Simulation summary

Formula & Symmetry & Case & Theory & Result \\
\hline
CaRhSb2 & R3m & (11-20) surface, 4.3 Å film & mBEEF & electron work function 4.10 eV \\
Rb$_2$HgO$_2$ & I4/mmm, #139 & Ga$_\text{Hg}$ center, 1 out of 9 & TASK & total spin magnetic moment of the cell 0.993 Bohr magnetons; largest local magnetic moment (spin contribution) 0.183 Bohr magnetons \\